First-principles data

CuSc2LiRb4P4 in Pmm2 | r²SCAN+rVV10 | volume per atom: 31.2 Å³ per atom
Ti6Hf3AgS18 in P-3m1 | DFT-r2SCAN | volume per atom: 21.4 Å³ per atom
Ag33Sr20 in Immm | r²SCAN+rVV10 | volume per atom: 27.4 Å³ per atom
Sr2Rh2Zn in P-3m1 | r²SCAN+rVV10 | volume per atom: 29.4 Å³ per atom